Computed values

r²SCAN predicts that a neutral Sc-on-Ru antisite in Sc3RuPd2 (space group P4/mmm) (24-atom cell, from the pure elements) has a formation energy of 2.60 eV.
r²SCAN gives a neutral F vacancy (3-fold site) in ScNiF5 (space group C2/c) (28-atom cell, from the pure elements) (remark: not the ground state) a formation energy of 5.05 eV.